Q: What does DFT-r2SCAN give for the (100) Nb3Ge surface (P4_2/n)?
A: The surface energy σ is 2.30 J m-2.

Task: estimate the DFT-HSE06 result for Mg4TiN4 (P-1).
Answer: calculated minimum direct band gap 2.90 eV

Task: estimate the DFT-r2SCAN result for Ca6Zn2N (Fm-3m).
Answer: V/N 27.2 Å³ per atom

Task: estimate the RPBE against the same structure relaxed again result for rock-salt HfN (Fm-3m) (compare: structure).
Answer: relative energy ΔE_RPBE with respect to the trial's reported lower-energy structure 24 meV/atom

Q: What does DFT-r2SCAN give for Ni4CuGa3 (P4/mmm)?
A: The bulk modulus B is 181 GPa.

Q: What does DFT-r2SCAN give for the (100) Mn2Fe21B6 surface (Fm-3m)?
A: The work function Φ is 4.19 eV.

Task: estimate the DFT-r2SCAN result for CrN2 (P6_3/mmc).
Answer: enthalpy of formation -0.35 eV/atom

Q: What does r2SCAN+rVV10 give for La3SiSb (Pnma)?
A: The bulk modulus B is 54 GPa.